PET-OMat-S (machine-learned potential) gives Sc2TaB2 (scandium tantalum boride) (C2/c) a bulk modulus of 99 GPa. MS1 gives HfZr2TiN4 (hafnium zirconium titanium nitride) (P3m1) a density of states within about 0.2 eV of the Fermi level of 0.282 states/eV per atom. HISS gives the (101) surface plane of BeAg2I4 (beryllium silver iodide) (I-42m) (16.7 Å slab) a calculated band gap of 4.2 eV. PBEsol gives PbGe3Sn8S8Te2Se2 (Cm) (remark: doubtful: the gap is so narrow that the bands may be inverted) a hole mass (harmonic mean over directions) of 0.229 m_e.